DFT results

ZrSnO4 in Pmn21
functional: HSE06
computed energy band gap: 4.02 eV

W3Al in Pm-3n
functional: r²SCAN
shear modulus μ: 155 GPa
Young's modulus: 390 GPa